Computed values

gaseous SnMe3(iPr), name: isopropyltrimethyltin by binary-encounter-Bethe (BEB) theory on Hartree-Fock orbitals with an ωB97M-V threshold (remark: this method missed its lab check) -> maximum total electron-impact ionization cross section 21.1 Å²
gaseous BMe2(O2CH), name: (formato)dimethylborane by binary-encounter-Bethe (BEB) theory on Hartree-Fock orbitals with an ωB97M-V threshold (remark: this method missed its lab check) -> maximum total electron-impact ionization cross section 11.7 Å²
gaseous GaH2(NEtMe), name: (ethylmethylamido)dihydridogallium by binary-encounter-Bethe (BEB) theory on G0W0 levels//ωB97X-D3(BJ) (remark: this method missed its lab check) -> maximum total electron-impact ionization cross section 15.4 Å²
gaseous Pd(OH)(Me-amd), name: (N,N'-dimethylacetamidinato)(hydroxo)palladium by binary-encounter-Bethe (BEB) theory on Hartree-Fock orbitals with an ωB97M-V threshold (remark: not checked against measurements) -> maximum total electron-impact ionization cross section 20.4 Å², incident electron energy at maximum ionization cross section 84 eV
gaseous TaO(OH)(OtBu)2, name: bis(tert-butoxo)(hydroxo)oxotantalum by binary-encounter-Bethe (BEB) theory on G0W0 levels//ωB97X-D3(BJ) (remark: not checked against measurements) -> maximum total electron-impact ionization cross section 34.6 Å², incident electron energy at maximum ionization cross section 79 eV
gaseous B(vinyl)Cl2, name: dichloro(vinyl)borane by binary-encounter-Bethe (BEB) theory on Hartree-Fock orbitals with an ωB97M-V threshold (remark: this method missed its lab check) -> maximum total electron-impact ionization cross section 12.2 Å²
gaseous Mo(CO)4(NMe3), name: tetracarbonyl(trimethylamine)molybdenum by binary-encounter-Bethe (BEB) theory on G0W0 levels//ωB97X-D3(BJ) (remark: not checked against measurements) -> maximum total electron-impact ionization cross section 30.4 Å², incident electron energy at maximum ionization cross section 80 eV
gaseous SiMe(NHMe), name: methyl(methylamido)silicon by binary-encounter-Bethe (BEB) theory on G0W0 levels//ωB97X-D3(BJ) (remark: this method missed its lab check) -> maximum total electron-impact ionization cross section 12.7 Å²
gaseous NbCl5(C2H4), name: pentachloro(ethylene)niobium by binary-encounter-Bethe (BEB) theory on Hartree-Fock orbitals with an ωB97M-V threshold (remark: not checked against measurements) -> maximum total electron-impact ionization cross section 23.3 Å², incident electron energy at maximum ionization cross section 74 eV
gaseous PtOF, name: fluorooxoplatinum by binary-encounter-Bethe (BEB) theory on G0W0 levels//ωB97X-D3(BJ) (remark: not checked against measurements; a ground state's spin is unsure) -> maximum total electron-impact ionization cross section 8.56 Å², incident electron energy at maximum ionization cross section 93 eV
gaseous TeH(tBu), name: (tert-butyl)hydridotellurium by binary-encounter-Bethe (BEB) theory on G0W0 levels//ωB97X-D3(BJ) (remark: this method missed its lab check) -> maximum total electron-impact ionization cross section 17.9 Å²
gaseous RhH(PF3), name: hydrido(trifluorophosphine)rhodium by binary-encounter-Bethe (BEB) theory on G0W0 levels//ωB97X-D3(BJ) (remark: not checked against measurements) -> maximum total electron-impact ionization cross section 13.7 Å², incident electron energy at maximum ionization cross section 88 eV
gaseous GeH2I2, name: diiodogermane by binary-encounter-Bethe (BEB) theory on G0W0 levels//ωB97X-D3(BJ) (remark: this method missed its lab check) -> maximum total electron-impact ionization cross section 15.5 Å²
gaseous IrH2Cl2, name: dichlorodihydridoiridium by binary-encounter-Bethe (BEB) theory on G0W0 levels//ωB97X-D3(BJ) (remark: not checked against measurements) -> maximum total electron-impact ionization cross section 14.1 Å², incident electron energy at maximum ionization cross section 70 eV
gaseous SiHMe3, name: trimethylsilane by binary-encounter-Bethe (BEB) theory on G0W0 levels//ωB97X-D3(BJ) (remark: this method missed its lab check) -> maximum total electron-impact ionization cross section 13.5 Å²
gaseous MoO2(OiPr), name: isopropoxodioxomolybdenum by binary-encounter-Bethe (BEB) theory on G0W0 levels//ωB97X-D3(BJ) (remark: not checked against measurements) -> maximum total electron-impact ionization cross section 17.8 Å², incident electron energy at maximum ionization cross section 84 eV